Computed values

We ran DFT-PBEsol on tetragonal IrInO4 in I4_1md and found that its DOS within ~0.4 eV of E_F is 0.559 states/eV per atom, its G_H is 53.00 GPa, its polycrystalline Young's modulus (Hill) is 146.6 GPa, its c11 is 389.0 GPa, its c12 is 44.70 GPa and its c13 is 161.5 GPa.